Calculations on the band of the symmetric N-H stretch of NH2 bonded to Hf (2 modes per cell) at the reacting site after the step N-Hf(NH2)(NMe2)2* + NH3 → N-Hf(NH2)2(NMe2)* + HNMe2 (earlier: Hf(NMe2)4 binds at N-H and loses NMe2 as HNMe2, then NH3 replaces the grafted group's NMe2 with NH2, releasing HNMe2) on β-Si3N4(0001) surface terminated with 6.0 NH2 and 6.0 NH per nm² (lateral cell size 1.5 nm²) with rev-vdW-DF2 (remark: such values missed their lab check in r2SCAN+rVV10; the product may have lower forms) yield an ω_harm (intensity-weighted mean) of 3403 cm-1.
Calculations on a boron–magnesium defect pair (B_{Al}–Mg_{Al}) in 2H-aluminium nitride (charge 0, Cs symmetry, local vibrational mode: the highest of 3, mainly a stretch of N-B) with HSE06 at r2SCAN's lattice yield a wave number within the harmonic approximation of 1089 cm-1.
With HSE06 at r2SCAN's lattice, we obtain for a silicon–oxygen defect pair (Si_{Hf}–O_{i}) in o-hafnium dioxide (Pca21, orthorhombic) (charge 0, C1 symmetry, local vibrational mode: the only one, mainly a stretch of O-O) (remark: its lab check passed, but had no case like this; the structure may be metastable in r2SCAN) a wave number within the harmonic approximation of 1120 cm-1.
Calculations on the band of the O-H stretch of hydrogen-bonded OH bonded to Si (one mode per cell) at the reacting site after the step O-H* + Hf(MeCp)2Me(OMe) → O-Hf(MeCp)Me(OMe)* + MeCpH on alpha-cristobalite SiO2 (101) surface carrying 4.9 × 10¹⁴ single silanols/cm² (lateral cell size 1.6 nm²) with GGA-PBEsol (remark: such values missed their lab check in r2SCAN+rVV10; the product may have lower forms) yield a wave number (harmonic) of 2976 cm-1.
With r2SCAN+rVV10, we obtain for the band of the Al-O stretch of OH bonded to two Al and Hf (one mode per cell) at the reacting site after the step O-H* + HfI4 → O-HfI3* + HI on hydroxylated α-Al2O3(0001) surface with 15.3 bridging OH groups per nm² (lateral cell size 1.4 nm²) (remark: such values missed their lab check in r2SCAN+rVV10; the product may have lower forms; less sure, as it couples to atoms that were held) a wave number (harmonic) of 632 cm-1 and a harmonic frequency of the deuterated isotopologue (D replacing H) of 595 cm-1.
Calculations on the band of the umbrella of CH3 bonded to Si (3 modes per cell) at the reacting site after the step SiMe3(NMe2) → SiMe3* + NMe2* on pristine Al(111) (lateral cell size 1.1 nm²) with GGA-PBEsol (remark: such values missed their lab check in r2SCAN+rVV10; the product may have lower forms) yield an ω_harm (intensity-weighted mean) of 1188 cm-1.
With rev-vdW-DF2, we obtain for the band of the bend of OH bonded to Hf and Si (one mode per cell) at the reacting site before the step O-H* + O-HfCl3* → (O)2HfCl2* + HCl (earlier: HfCl4 binds at O-H and loses Cl as HCl) on Si(100)-(2×1) surface made up of H–Si–Si–OH dimers with all OH groups on one side of the row (lateral cell size 1.2 nm²) a wave number (harmonic) of 963 cm-1.
With r2SCAN+rVV10, we obtain for the band of the symmetric Ru-C stretch of CH2 bonded to C and three Ru (mixed with the skeletal bend at Ru bonded to C and 9 Ru; 2 modes per cell) at the reacting site after the step ZnEt* → Zn* + Et* (earlier: ZnEt2 dissociates at its bond to Et) on pristine Ru(0001) (lateral cell size 1.0 nm²) (remark: such values missed their lab check in r2SCAN+rVV10; the product may have lower forms) an ω_harm (intensity-weighted mean) of 358 cm-1 and a harmonic frequency of the deuterated isotopologue (D replacing H) of 336 cm-1.
With rev-vdW-DF2, we obtain for the band of the antisymmetric C-H stretch of CH3 bonded to Ir (2 modes per cell) at the reacting site before the step Me* + H* → CH4 (earlier: CH4 dissociates at a bond to H) on pristine Ir(111) (lateral cell size 1.0 nm²) (remark: such values missed their lab check in r2SCAN+rVV10) an ω_harm (intensity-weighted mean) of 3030 cm-1.
Calculations on a carbon–silicon defect pair (C_{As}–Si_{B}) in zinc-blende boron monoarsenide (charge 0, C3v symmetry, local vibrational mode: the 7th highest of 9, 2-fold degenerate, in a phonon gap) with r²SCAN (remark: its lab check passed, but had no case like this) yield a wave number within the harmonic approximation of 459 cm-1, a harmonic LVM frequency (defect carbon as ¹³C instead of ¹²C) of 457 cm-1 and a harmonic frequency with the defect's ²⁸Si replaced by ³⁰Si of 451 cm-1.
Calculations on the band of the bend of SiH bonded to three Ge (2 modes per cell) at the reacting site before the step Si-H* + Hf(NEtMe)4 → Si-Hf(NEtMe)3* + HNEtMe on Si0.5Ge0.5(100)-(2×1), with one H on each dimer atom (1.2 nm² cell) with rev-vdW-DF2 (remark: one random arrangement of the alloy) yield an ω_harm (intensity-weighted mean) of 577 cm-1.
Calculations on O on As's site next to interstitial H in zinc-blende GaAs (F-43m) (charge 0, C3v symmetry, local vibrational mode: the 3rd highest of 4, shared by the defect's O and H, 2-fold degenerate) with PBEsol at r2SCAN's lattice (remark: the cell may be too small) yield a harmonic mode frequency ω (64-site supercell, Brillouin zone sampled at one point) of 394 cm-1.